formula & symmetry & method & result \\
\hline
Y8SiAs3Te4 & R-3m & r²SCAN+rVV10 & resistivity times mean free path along worst axis 34.8 ×10⁻¹⁶ Ω m² \\
SrMgInSn2 & I-4m2 & DFT-r2SCAN & bulk modulus 42 GPa \\
CdThTeO6 & P-31c & DFT-r2SCAN & calculated least direct gap with spin-orbit coupling 3.56 eV \\
Ca2RuAgN & P4/mmm, no. 123 & DFT-r2SCAN & states at the Fermi level 0.39 per eV per atom \\
Tl2MnBr4Cl & P4/mmm, no. 123 & r²SCAN+U+rVV10 & formation energy -0.98 eV per atom \\
CrCo3Ni & P-1, no. 2 & r²SCAN + SOC & magnetic anisotropy constant 0.88 MJ/m³; magnetic anisotropy energy 0.060 meV per magnetic atom; magnetic anisotropy field 4.1 T; magnetic hardness parameter 1.96; bound on the energy product 57 kJ/m³; spin magnetisation 0.53 T \\
CrNi2 & C2/m & DFT-r2SCAN & net magnetic moment 0.13 μB per atom \\
CaRe2O8 (calcium perrhenate) & P-3m1, no. 164 & r²SCAN+rVV10 & bulk modulus 28 GPa \\
TiFeCoGe & F-43m, no. 216 & DFT-r2SCAN & shear modulus 108 GPa; Young's modulus 271 GPa; Poisson ratio 0.25; density 7.98 g/cm³; hydrostatic bulk modulus 183 GPa; universal anisotropy index 0.16 \\
V3Sb(PO4)6 & P1, no. 1 & DFT-r2SCAN & mean Bader charge (V) 2.40 e; mean Bader charge (Sb) 3.28 e; mean Bader charge (P) 3.91 e; mean Bader charge (O) -1.42 e \\
Sc4Fe7Ge6 & Im-3m, no. 229 & DFT-r2SCAN & states at the Fermi level per eV per atom of its element (Sc 3d) 0.43; states at the Fermi level per eV per atom of its element (Fe 3d) 0.92; states at the Fermi level per eV per atom of its element (Ge 4s) 0.030; states at the Fermi level per eV per atom of its element (Ge 4p) 0.20 \\
KAu(SO4)2 & C2/c, no. 15 & DFT-r2SCAN & bulk over shear modulus 1.74; longitudinal sound speed 3.24 km/s; transverse sound speed 1.85 km/s; mean sound speed 2.05 km/s; Debye temperature 253 K; minimum lattice thermal conductivity 0.66 W/(m K) \\
Li7IrO6 & R3, no. 146 & DFT-r2SCAN & mean electron effective mass 31.00 electron masses \\
CaPdBi & Pnma, no. 62 & DFT-r2SCAN & absorption of a small sphere in water (400 to 700 nm) 14 μm²/μm³; absorption of a small sphere in water (700 to 1350 nm) 11 μm²/μm³ \\
Y2IrCu & P4/mmm, no. 123 & DFT-r2SCAN & unscreened plasma energy of free electrons 5.31 eV; least unscreened plasma energy over polarisations 5.15 eV; lowest plasmon 10.81 eV; plasmonic quality −ε1/ε2 at 633 nm 0.15; sunlight absorbed by an opaque piece 41 %; daylight through a 10 nm film 39 % \\
Ba2AuZn3 & Fmmm, no. 69 & DFT-r2SCAN & mean Bader basin volume (Ba) 29.0 Å³; mean Bader basin volume (Au) 33.6 Å³; mean Bader basin volume (Zn) 25.5 Å³ \\